RPBE on r²SCAN+rVV10 geometries gives a shorted MIM capacitor with a wurtzite Al0.67Sc0.33N(0001) dielectric and Pt(111) electrodes (8 cation planes, ordered alloy with zigzag chains of the minority cation, fcc Pt strained to the film, abrupt single-domain model, first metal plane of the top electrode replaced by Nb, polarization pointing toward the top interface) (remark: not checked against measurements; an electrode reconstructed) a shift of the top interface's electron barrier from the unmodified interface's of -0.49 eV.